crystal & symmetry & system & method & remark & activation energy of diffusion at a fixed vacancy concentration [eV] \\
\hline
tantalum mononitride (TaN) & P-6m2, #187 & scandium diffusion via vacancies, replacing tantalum, with a tantalum-site vacancy as its partner & r2SCAN & this method missed its lab check & 3.30 \\